Simulation summary

According to r²SCAN, tetragonal CuMg$_{8}$ [I4/mmm, no. 139] has a mean atomic volume of 20.7 Å3/atom.